Calculated properties

reaction Rh(acac)3* → Rh(CH3C(O)CHC(CH2)O)(acac)2* + H* on Rh(211) precovered with 10.1 H per nm², 1.78 nm² cell, acac: acetylacetonate / harmonic transition-state theory on r2SCAN+rVV10//rev-vdW-DF2 (remark: the same calculation in rev-vdW-DF2 missed its lab check on clean surfaces' barriers; the slab's lower magnetic state isn't used; may be too fast, as any rise to the separated fragments isn't counted) / log10 of the forward rate coefficient in s⁻¹ at 200 °C: 7.9 / log10 of the forward rate coefficient in s⁻¹ at 300 °C: 8.7 / log10 of the forward rate coefficient in s⁻¹ at 400 °C: 9.4